{"formula": "α-cristobalite SiO2(101) with 4.9 single silanols per nm²", "case": "surface O atom (bonded to Si, and to B of the adsorbate; 0.3 Å below the adsorbate-free surface's top heavy atom) beside the adsorbed product of the step O-H* + BBr3 → O-BBr2* + HBr, coverage 0.61 per nm²", "xc": "r²SCAN+rVV10", "remark": "the product may have lower forms", "d(O–Si) [Å]": 1.64, "oxygen–boron bond distance to the adsorbate [Å]": 1.33}
{"formula": "ZB gallium arsenide", "case": "oxygen–silicon complex (O_As–Si_Ga), Cs-symmetric defect, net charge +2", "xc": "r2SCAN", "O-Si bond distance at the defect in the 64-site cell with one k-point [Å]": 1.634, "total spin moment m_spin [Bohr magnetons]": 0}